DFT results

formula & space group & system & functional & result \\
\hline
tetragonal Sc$_3$Ir$_4$Zn & P4/mmm & (100) slab, top layer Sc$_3$Zn, then 4 Ir and, on the other side, top layer 4 Ir, then Sc$_3$Zn & r2SCAN & surface energy γ̄ (mean of top and bottom surfaces) 2.66 J/m2; mean direction-averaged surface stress (tensile positive) 1.2 N/m \\
orthorhombic Ba$_2$YGaTe$_5$ & Cmc2$_1$ & - & r2SCAN+rVV10 & energy above the convex hull 0.0 meV/atom; cohesive energy E$_c$ 4.26 eV per atom; ρ$_{calc}$ 5.58 g/cm³; formation energy per atom including spin-orbit coupling -1.544 eV per atom \\